Computed values

r2SCAN predicts that P incorporated on the Sb sublattice in B3 aluminum antimonide (uncharged) has a distance from P to Al (the 4 nearest Al) of 2.45 Å and a stretching force constant between P and Al (the 4 nearest Al) of 4.5 eV/Å².